Simulation summary

NiV2O6 (C2/c), (001) surface, 5.3 Å film; HSE06; magnetization M 0.22 μB per atom
HfVS2Se2, free-standing 2D crystal; HSE03; magnetization M 0.20 μB per atom
Mn4CuO8 (C2/m); r2SCAN; magnetization M 1.00 μB per atom
Li14Mn2O9 (P-3); r2SCAN; magnetization M 0.40 μB per atom
Mn2Au4Pd3 (C2/m); r2SCAN (remark: not the ground state); magnetization M 1.01 μB per atom
Cr3Co (Cmcm); PBEsol (remark: doubtful); magnetization M 0.68 μB per atom
Mn2IrO4 (Cmmm); HSE06; magnetization M 1.29 μB per atom
Fe3Al2Ge (P63/mmc), (10-10) face, film 8.4 angstroms in thickness; HSE06; magnetization M 1.25 μB per atom
Mg4Zn2CoNiF16 (P-1); TPSS; magnetization M 0.21 μB per atom
NiNbO4 (I41md), (110) face, film 9.3 angstroms in thickness; HSE06; magnetization M 0.17 μB per atom
VCo5 (Cmmm), (010) face, film 10.5 angstroms in thickness; LDA (remark: doubtful); magnetization M 0.68 μB per atom
Mg2Eu (P63/mmc), (10-10) surface, 10.8 Å film; PBEsol; magnetization M 2.47 μB per atom